| Crystal | Symmetry | System | Functional | Remark | Result |
|---|---|---|---|---|---|
| low-density amorphous InGaZnO₄ (5.24 g/cm³) | - | O atom (bonded to 1 In and 2 Ga at 1.83 to 2.26 Å), defect-free, melt-quenched sample 6 | r2SCAN with semicore states | such values missed their lab check; a learned potential made the glass | quadrupole coupling C_Q of ¹⁷O 5.24 MHz |
| H/O/TiN(111) with a full O layer on the next-layer N sites and an H:O ratio of 1:3, H sitting on O | - | ethanol adsorbed, 0.93 nm² surface unit cell | rev-vdW-DF2//r2SCAN+rVV10 | not checked against measurements | molecular adsorption energy (negative if bound) -0.74 eV |
| GaAs (gallium monoarsenide) | - | Sb atom occupying a Ga lattice site (SbGa), 1 × 10²⁰ cm⁻³ defects in the +1 charge state, 1 unpaired electron each, excluding scattering by free carriers | HSE06 (partly with r2SCAN force constants) + T-matrix and Boltzmann transport | the same calculation in r2SCAN missed its lab check on dopants that give free carriers; the defect's scattering is probably a little low; leaves out scattering by the defect's spin or reorientation; from a small supercell, whose images affect the defect strongly | lattice thermal conductivity at 300 K (with only the defect's force-constant change) 22.1 W/(m K) |
| HBr/bixbyite-Y₂O₃(111) (clean surface) | - | 0.52 intact molecules per nm² | r2SCAN+rVV10 | at best metastable, as a reacted form is lower in r2SCAN+rVV10 | shortest bond from adsorbate Br to surface Y 3.25 Å; largest change in Br-H bond length on adsorption 0.014 Å |
| 4H-carborundum | - | complex of interstitial H and an Al atom occupying a Si lattice site (Hᵢ–Al_Si), ground-state configuration in each charge state | hybrid DFT (HSE06) | the pair may not be bound; not checked against measurements | transition level above the valence band top at a hydrostatic volume change of -1.5% (0/-2) 2.583 eV; transition level above the valence band top at a hydrostatic volume change of +1.5% (0/-2) 2.577 eV; transition level above the valence band top at -2% biaxial strain in the (001) plane (0/-2) 2.486 eV; transition level above the valence band top at +2% biaxial strain in the (001) plane (0/-2) 2.481 eV; transition level above the valence band top at -1% strain under uniaxial stress along [100] in the most favourable orientation (0/-2) 2.509 eV; transition level above the valence band top at +1% strain under uniaxial stress along [100] in the most favourable orientation (0/-2) 2.543 eV |
| cyclo[CCHCHCHCHCH] adsorbed on Rh(111) | - | - | rev-vdW-DF2 | - | shortest bond from adsorbate C to surface Rh 1.98 Å; longest C-C bond length within the adsorbate 1.46 Å |
| Cl in place of Cu at the Σ = 5 (310) symmetric tilt grain boundary (tilt axis [001]) in θ-CuAl₂ | - | solute concentration at the boundary of 1 atom/0.91 nm² | DFT-PBEsol | not checked against measurements | Rice-Wang change in the work of separation per solute atom (negative if embrittling) (solute at its most stable site on either fracture surface) -3.04 eV |
| zinc-blende InP | F-43m | vacancy of In next to a vacancy of P, charge +1, spin 1/2, about Cs symmetry | r2SCAN on HSE06 geometries | - | net spin on all the In atoms 0.03 electrons; net spin on all the P atoms 0.97 electrons |
| 180° domain boundary on (31-40) in wurtzite MgTe | - | IDB*, kink density 1 per 3.5 cells, wall displacement via kink migration, εxx = εyy = +3% with z along the polar axis | r2SCAN+rVV10 | - | mean bond length of Mg (inside a domain) 2.824 Å; mean bond length of Mg (at the wall) 2.825 Å; mean bond length of Mg (at the moving wall's transition state) 2.822 Å |
| θ-tantalum(III) nitride | P-6m2 | Be atom occupying a Ta lattice site (BeTa) | DFT-PBEsol | not checked against measurements | change in formation energy at a hydrostatic volume change of -1.5% -110 meV; change in formation energy at a hydrostatic volume change of +1.5% 92 meV; change in formation energy at -2% biaxial strain in the (001) plane -322 meV; change in formation energy at +2% biaxial strain in the (001) plane 162 meV; change in formation energy at -1% strain under uniaxial stress along [100] -44 meV; change in formation energy at +1% strain under uniaxial stress along [100] 41 meV |
| Si•(O₂Si) dangling bond near the Si(110)/SiO₂ boundary | - | 1.4 Å into the amorphous SiO2 from interface 1, total charge 0, reaction: Si-H + HF → Si-F + H2 | HISS | one path at one site in one model; not checked against measurements | energy of the initial state relative to the neutral passivated site alone and HF in the gas -0.26 eV; energy of the transition state relative to the neutral passivated site alone and HF in the gas 1.40 eV; reaction energy from separated reactants to separated products -1.37 eV |
| reaction IrHF₂(g) → IrF₂(g) + H(g) | - | - | r2SCAN-D4//ωB97X-D3(BJ) | not checked against measurements | bond dissociation energy at 0 K 3.16 eV |
| bare monoclinic HfO₂(-111) substrate | - | ordered monolayer of the carboxylic acid C12H22O2 (R-COOH → RCOO* + H*, R = undec-10-enyl, H* on a surface anion), coverage 2.29 molecules nm⁻², 1 per surface cell | BEEF-vdW on rev-vdW-DF2 geometries | this kind of calculation missed its lab check; such changes were mostly too negative | change in work function on coating (the step in the vacuum level, with no band bending) -1.27 eV |
| amorphous SiO2 on amorphous InGaZnO4 | - | Si atom (bonded to 3 O at 1.55 to 1.56 Å; 5.0 Å from the defect's centre; 1.7 Å into the amorphous SiO2 from the interface) at an O vacancy with added H (charge +3; 1.2 Å into the amorphous InGaZnO4 from the interface) in a stack | HSE06 ΔSCF | atoms' shifts narrowly missed their lab check; one small model of the interface; includes a wider rearrangement of the stack; atoms move off their sites; the passivant doesn't stay bonded at the defect; the frozen core made Si's shifts 12% too large in test molecules | core-level Si 2p binding-energy shift (relative to the mean line inside the amorphous SiO2 without the defect) 1.77 eV |
| the reaction CH3CH2CH3* → CH3CH2CH2* + H* on Mo(321) | - | - | RPBE//rev-vdW-DF2 | the reactant is unbound in this method, so this means little | activation barrier from the adsorbed reactant 0.65 eV |
| alpha-quartz SiO2 | P3221 | C on O's site next to interstitial Cu, charge -1, C1 symmetry, atom: the defect's C, with 3 Si as neighbours | DFT (r2SCAN) | - | on-site force constant (stiffest axis, with all other atoms held) 48.6 eV/Å²; on-site force constant (middle axis, with all other atoms held) 41.8 eV/Å²; on-site force constant (softest axis, with all other atoms held) 6.86 eV/Å² |